crystal  space group  theory  formation energy from the elements [eV/atom]
Hf6CuSb2  P-62m  r²SCAN  -0.5
cesium lanthanum hafnium selenide Cs₂La₂HfSe₆  C2/m, #12  r²SCAN+rVV10  -1.9
nickel aluminum antimonide Ni₁₂AlSb₃  P4/mmm, #123  r²SCAN  -0.2
NiSe₂Br  C2/m, #12  r²SCAN+rVV10  -0.3
Ag₂CuPTe₄  I4̄, #82  r²SCAN+rVV10  0.0
lithium dysprosium holmium telluride Li₄Dy₃HoTe₈  R3̄m, #166  r²SCAN+rVV10  -1.5
yttrium tantalum silicide YTaSi  P4/nmm, #129  r²SCAN  -0.7
Sc-Mg-Ir compound ScMg₂Ir₂  Cmmm, #65  r²SCAN  -0.6
lithium actinium neptunium oxide LiAcNpO₅  C2/c, #15  r²SCAN+U  -3.1
zinc manganese sulfide ZnMn₄S₈  R3̄m, #166  r²SCAN  -0.8
Li3CuAt4  I-42m  r²SCAN+rVV10  -0.8
gold chromium iodide AuCrI₄  C2/c, #15  r²SCAN+U+rVV10  -0.3